Computed values

Calculations on GdPt2Sn (P63/mmc) with DFT (r2SCAN) yield an absolute local spin moment on Gd including SOC of 7.04 μ_B and a total spin magnetic moment with spin-orbit coupling of 7.23 μB per formula unit.
Calculations on Cs2SrV2O7 (C2/c) with r²SCAN shifted to the HSE06 gap yield a photon energy hν at the 1 per micron onset of direct absorption of 5.26 eV, a calculated absorption onset energy minus bandgap of 0.12 eV, a photon energy hν at the 10 per micron onset of direct absorption of 5.36 eV, a direct absorption coefficient at 589 nm of 0.00 per μm and a maximum theoretical PV efficiency for a 0.5-micrometer-thick absorber (direct absorption only) of 0.0 %.